First-principles data

OFR2 predicts that ZrAg3 (space group P4/nmm) has a calculated bandgap of 0.00 eV.
PBEsol gives orthorhombic Sr-Ag compound SrAg<sub>3</sub> (space group Pmmn, orthorhombic) a calculated bandgap of 0.00 eV.
PBEsol gives Ba2Mg6SnSi2 (space group Cm) a calculated bandgap of 0.00 eV.
rVV10 gives triclinic C<sub>38</sub>H<sub>40</sub>Cl<sub>6</sub>N<sub>6</sub>O<sub>2</sub>S<sub>2</sub> (space group P-1, triclinic) (at 2 GPa) a calculated bandgap of 0.60 eV.
r²SCAN gives orthorhombic ordered CdPbSe<sub>0.5</sub>Te<sub>1.5</sub> (space group Amm2, orthorhombic) a calculated bandgap of 0.63 eV.
mBEEF predicts that orthorhombic lead cadmium tin telluride (Pb<sub>2</sub>CdSnTe<sub>4</sub>) (space group Cccm, orthorhombic) (+1.6% uniaxial strain along [100], other dimensions held) has a calculated bandgap of 0.00 eV.
PBEsol gives trigonal Sc-Mn-Co compound Sc<sub>2</sub>MnCo<sub>3</sub> (space group P-3m1, trigonal) a calculated bandgap of 0.00 eV.
HSE06 predicts that In2AlP2As (space group P3m1) (+0.8% biaxial strain in the (0001) plane) has a calculated bandgap of 1.38 eV.
HSE06 gives orthorhombic Zr-Ti-V-Mn compound Zr<sub>2</sub>TiV<sub>6</sub>Mn<sub>3</sub> (space group Immm, orthorhombic) (+0.5% uniaxial strain along [001]) a calculated bandgap of 0.00 eV.
LDA gives Sn2As2Se5 (space group P-3m1) (+3% shear strain between [1-100] and [0001]) a calculated bandgap of 0.16 eV.
PBEsol predicts that TaPt2 (space group Fd-3m) (on the lattice of TaCo2) has a calculated bandgap of 0.00 eV.
HSE06 predicts that monoclinic strontium chromium iron oxide (Sr<sub>4</sub>CrFeO<sub>6</sub>) (space group C2/m, monoclinic) (+1.6% uniaxial strain along [001]) has a calculated bandgap of 1.83 eV.